DFT results

According to ωB97M-V//r2SCAN+rVV10, Br2 adsorbed on Si(100)-(2×1), with one OH and one H on each dimer, and every OH on the same side of the row (coverage 0.85 per nm², intact) (remark: not checked against measurements; at best metastable, as a reacted form is lower in r2SCAN+rVV10) has an adsorption energy, negative when adsorption is favourable of -0.39 eV.

According to vdW-DF2, H2S on unpassivated, bare Au(111) (molecular adsorption, coverage 0.86 nm⁻²) (remark: the same calculation in r2SCAN+rVV10 missed its lab check; the real surface's reconstruction is left out) has an adsorption energy, negative when adsorption is favourable of -0.30 eV.